First-principles data

clean GaAs(110) surface under +3.0% in-plane strain, neutral C atom on As's site, 1.44 nm² cell
functional: HSE06-D3(BJ)//r2SCAN+rVV10
remark: r2SCAN+rVV10 missed its lab check; its electronic state is in doubt
segregation energy from the sixth atomic layer to the top atomic layer (negative if favourable): -0.40 eV
segregation energy from the sixth atomic layer to the second atomic layer (negative if favourable): -0.26 eV
segregation energy from the sixth atomic layer to the third atomic layer (negative if favourable): 0.01 eV
segregation energy from the sixth atomic layer to the fourth atomic layer (negative if favourable): -0.06 eV

Cl-covered Si(110), neutral Te atom on Si's site, 1.25 nm² cell
functional: r2SCAN+rVV10
remark: this method missed its lab check; includes the strain of a crowded layer
segregation energy from the sixth atomic layer to the top atomic layer (negative if favourable): -1.23 eV
segregation energy from the sixth atomic layer to the second atomic layer (negative if favourable): -0.24 eV
segregation energy from the sixth atomic layer to the third atomic layer (negative if favourable): 0.00 eV
segregation energy from the sixth atomic layer to the fourth atomic layer (negative if favourable): -0.05 eV
segregation energy from the sixth atomic layer to the top atomic layer, with that site's Cl gone to the gas as ½ Cl2 (negative if favourable): -0.15 eV

InSb(110) surface without adsorbates, neutral Zn atom on In's site, 1.80 nm² cell
functional: r2SCAN+rVV10
remark: this method missed its lab check
segregation energy from the sixth atomic layer to the top atomic layer (negative if favourable): 0.06 eV
segregation energy from the sixth atomic layer to the second atomic layer (negative if favourable): 0.11 eV
segregation energy from the sixth atomic layer to the third atomic layer (negative if favourable): 0.01 eV
segregation energy from the sixth atomic layer to the fourth atomic layer (negative if favourable): -0.01 eV

AlSb(110) surface without adsorbates, neutral Te atom on Sb's site, 1.61 nm² cell
functional: r2SCAN+rVV10
remark: this method missed its lab check; may include the trapping of the dopant's carrier; the reference's carrier lies at the surface, so it depends on that one's depth
segregation energy from the sixth atomic layer to the top atomic layer (negative if favourable): -0.77 eV
segregation energy from the sixth atomic layer to the second atomic layer (negative if favourable): -0.17 eV
segregation energy from the sixth atomic layer to the third atomic layer (negative if favourable): -0.29 eV
segregation energy from the sixth atomic layer to the fourth atomic layer (negative if favourable): -0.22 eV

InN(10-10) surface without adsorbates, neutral Zn atom on In's site, 1.61 nm² cell
functional: r2SCAN+rVV10
remark: this method missed its lab check; may include the trapping of the dopant's carrier
segregation energy from the sixth atomic layer to the top atomic layer (negative if favourable): -1.23 eV
segregation energy from the sixth atomic layer to the second atomic layer (negative if favourable): -0.25 eV
segregation energy from the sixth atomic layer to the third atomic layer (negative if favourable): -0.28 eV
segregation energy from the sixth atomic layer to the fourth atomic layer (negative if favourable): -0.07 eV